{"formula": "Cu5Co3Ni6", "sg": "Cm", "xc": "DFT-PBEsol", "mean Cu-site bond distance (CN = 12) [angstrom]": 2.489}